First-principles data

Q: What does rev-vdW-DF2//r²SCAN+rVV10 give for the etch step (*NH)Si(CH3)3 + H2O(g) → *NH2 + Si(CH3)3(OH)(g) (H2O breaking the last Si-N back bond) on α-cristobalite SiO2(101) with 4.9 single silanols per nm² (1.63 nm² cell) (remark: not checked against measurements)?
A: The adsorption energy E$_{ads}$ before reaction (negative = exothermic) is -0.66 eV, the E(separated products) − E(separated reactants) is 0.15 eV, the overall reaction energy at the best site identified (reactants and products both separated) is -0.12 eV and the energy change on forming the adsorbed products from the separated reactants is -0.47 eV.